bare W(110) slab, C atom (bonded to H and 2 N) of intact adsorbed 1,2,4-triazole, surface coverage 0.88 nm⁻² by PBEsol ΔSCF on r²SCAN+rVV10 geometries (remark: its lab check passed, but had no case like this) => C 1s core-level binding energy relative to EF (calibrated against one experimental peak) 285.85 eV
α-GeTe, yttrium incorporated on the germanium sublattice, atoms exchanged with reservoirs of the pure elements by HSE06 (remark: a hybrid suits this metal reservoir poorly; not checked against measurements) => formation energy (EF = Eg/2) -3.03 eV, favoured charge state with the Fermi energy at the middle of the band gap 1 e, ΔEf(q = +1) with the Fermi energy at the VBM -3.40 eV